BaNiPu₂S₄ (#63) by r2SCAN -> normalized first moment of the occupied Pu 5f projected density of states about E_F -1.23 eV, sulfur 3p occupation number per atom 4.7, normalized first moment of the occupied S 3p projected density of states about E_F -4.32 eV